ZnAl8 (I4/mmm) by r2SCAN → volume 15.8 Å³/atom
SrMg2PtSn (I4mm) by r2SCAN → mean Bader basin volume (Sr) 20.6 Å³, mean Bader basin volume (Mg) 7.7 Å³, mean Bader basin volume (Pt) 43.8 Å³, mean Bader basin volume (Sn) 44.1 Å³
Hf5Sn3O (P63/mcm) by r2SCAN → mean Bader basin volume (Hf) 15.8 Å³, mean Bader basin volume (Sn) 26.8 Å³, mean Bader basin volume (O) 11.7 Å³
SrAuZnSn2 (I-4m2) by r2SCAN → field gradient Vzz (Sr) 0.67 ×10²¹ V/m², field gradient's asymmetry (Sr) 0.00, quadrupole coupling size (Sr) 4.98 MHz, highest NQR line (Sr) 0.830 MHz, field gradient Vzz (Zn) -3.27 ×10²¹ V/m², field gradient's asymmetry (Zn) 0.00
Bi4Mn3ScO12 (C2) by r2SCAN+U → effective density of valence states at 300 K 5.2e+19 per cm³, distance to the next valence band of its spin 0.60 eV, distance to the valence top of the other spin 1.14 eV
AcVOSe2 (C2/m) by r2SCAN → energy of formation -2.23 eV/atom
TiNbIn (P63/mmc) by r2SCAN → elastic constant (C11) 231 GPa, elastic constant (C12) 122 GPa, elastic constant (C13) 58.7 GPa, elastic constant (C33) 300 GPa, elastic constant (C44) 57.7 GPa
B2 LiTl by r2SCAN → permittivity at 633 nm (ε1) -25, permittivity at 633 nm (ε2) 4.3
Mg5Pd4Al4 (I4/m) by r2SCAN → states at the Fermi level 0.22 per eV per atom
NiZnAl4 (I41/amd) by r2SCAN → bulk modulus 102 GPa
C4H8ClN3O (P21/c) by r2SCAN+rVV10 → theoretical band gap 4.36 eV
Sc4FeGa12 (Im-3m) by r2SCAN → states at the Fermi level per eV per atom of its element (Sc 3d) 0.38, states at the Fermi level per eV per atom of its element (Fe 3d) 1.06, states at the Fermi level per eV per atom of its element (Ga 4s) 0.055, states at the Fermi level per eV per atom of its element (Ga 4p) 0.16